r2SCAN predicts that CaPtGeSi in Cmcm has a reflectivity at 450 nm of 41 %, a reflectivity at 550 nm of 36 %, a reflectivity at 633 nm of 43 % and a reflectivity at 650 nm of 46 %.